Simulation summary

Task: estimate the r2SCAN meta-GGA result for GdSeO4Cl (space group C2/m).
Answer: Gd-site V_zz -1.67 ×10²¹ V/m², EFG asymmetry (Gd) 0.73, Gd quadrupolar coupling magnitude 51.2 MHz, Gd NQR frequency ν_NQR (highest line) 27.8 MHz, Se-site V_zz -3.89 ×10²¹ V/m² and EFG asymmetry (Se) 1

Task: estimate the r2SCAN+rVV10 result for Sb5Se (space group Imm2).
Answer: Se-site V_zz 14.2 ×10²¹ V/m² and EFG asymmetry (Se) 0.25

Task: estimate the r2SCAN meta-GGA result for Sc2YSe3 (space group Immm).
Answer: Y-site V_zz -2.76 ×10²¹ V/m², EFG asymmetry (Y) 0.05, Sc-site V_zz 0.57 ×10²¹ V/m², EFG asymmetry (Sc) 0.09, Sc quadrupolar coupling magnitude 3.03 MHz and Sc NQR frequency ν_NQR (highest line) 0.649 MHz

Q: What does r2SCAN meta-GGA give for CdAgLaAs2 (space group P3m1)?
A: The Cd-site V_zz is -1.91 ×10²¹ V/m² and the EFG asymmetry (Cd) is 0.00.

Q: What does r2SCAN meta-GGA give for Ga2Mg4La (space group Cmmm)?
A: The La-site V_zz is 6.22 ×10²¹ V/m², the EFG asymmetry (La) is 0.06, the La quadrupolar coupling magnitude is 31.0 MHz, the La NQR frequency ν_NQR (highest line) is 6.63 MHz, the Ga-site V_zz is 2.55 ×10²¹ V/m² and the EFG asymmetry (Ga) is 0.28.

Task: estimate the r2SCAN meta-GGA result for Sr6HoScB6O18 (space group R-3).
Answer: Sr-site V_zz -4.60 ×10²¹ V/m², EFG asymmetry (Sr) 0.74, Sr quadrupolar coupling magnitude 34.0 MHz, Sr NQR frequency ν_NQR (highest line) 5.40 MHz, Sc-site V_zz 1.64 ×10²¹ V/m² and EFG asymmetry (Sc) 0.00

Task: estimate the r2SCAN meta-GGA result for Al3LuCaO7 (space group P21).
Answer: Ca-site V_zz -4.29 ×10²¹ V/m², EFG asymmetry (Ca) 0.19, Ca quadrupolar coupling magnitude 4.23 MHz, Ca NQR frequency ν_NQR (highest line) 0.902 MHz, Lu-site V_zz -24.2 ×10²¹ V/m² and EFG asymmetry (Lu) 0.13

Q: What does r2SCAN meta-GGA give for La6Rh2C (space group P21/c)?
A: The Rh-site V_zz is 14.3 ×10²¹ V/m², the EFG asymmetry (Rh) is 0.23, the C-site V_zz is -0.26 ×10²¹ V/m² and the EFG asymmetry (C) is 0.49.